Calculated properties

compound	symmetry	system	theory	remark	result
Cl6InScTl2	No. 146	-	PET-OMat-S (machine-learned potential)	-	formation energy -1.62 eV per atom
TiPd7	I4/mmm	+2.4% biaxial strain in the (100) plane, other dimensions held	PBEsol	without LO-TO splitting	highest phonon wavenumber at q = 0 (without LO–TO splitting) 204 1/cm